Calculated properties

We ran r2SCAN on niobium digermanide (NbGe2) in I4/mmm (-1.5% biaxial strain in the (001) plane) and found that its density of states within about 0.2 eV of the Fermi energy is 0.279 states/eV per atom, its Fermi-surface average of vF is 7.469 10⁵ m/s, its elastic strain energy is 8.048 meV atom⁻¹ and its mean in-plane normal stress in the tension-positive convention is -5.356 GPa.